First-principles data

Compound	Symmetry	System	Method	Energy of substitution [eV]
tetragonal Ga4GeSb2Te	I-42m, tetragonal	Bi(Sb) defect, 1 in 10	HSE06	0.5